Calculated properties

Cu5Zr12N18(10-10) surface [P-62m]
functional: r2SCAN meta-GGA
work function: 4.0 eV

Pd6PbTe [Fm-3m]
functional: r2SCAN meta-GGA
net moment: 0.0 μB/atom

Ti8CrB18 [P6/mmm]
functional: r2SCAN meta-GGA
remark: the magnetic order is undecided
largest atomic moment: 1.74 μB
magnetisation: 0.09 T
size of the spin polarisation at Fermi level: 33 %
lead of parallel spins over the best other order: 1 meV per magnetic atom

Mn2Fe21B6 [Fm-3m]
functional: r2SCAN meta-GGA
shear modulus: 82 GPa
Young's modulus: 210 GPa

Hf3NiPt2(310) surface [C2/c], spin-restricted
functional: r2SCAN meta-GGA
work function: 4.1 eV

LiLa2MoO6(10-1) surface [P21/c], on: anion
functional: r2SCAN+U
adsorption energy of H on an anion: -0.52 eV

ZrPtGe [F-43m]
functional: r2SCAN meta-GGA
energy of formation: -1.1 eV/atom

Cs2Rb3Na2Ag8V5O20 [C2], (100) surface, against: CdTe
functional: HSE06, as a correction to r2SCAN+rVV10
ionisation energy by HSE06: 6.07 eV
electron affinity by HSE06: 2.93 eV

Gd16O25 [R3]
functional: r2SCAN meta-GGA
remark: the magnetic order is undecided
net moment: 2.7 μB/atom

Lu7YInAl7O24 [P-1]
functional: PBE0
calculated band gap: 7.7 eV

Nb2Mo2MnBeAlSi [Fmmm]
functional: r2SCAN meta-GGA
shear modulus: 103 GPa
Young's modulus: 260 GPa

CuBSe2 [P-4m2]
functional: HSE06 hybrid DFT
calculated least direct gap: 1.39 eV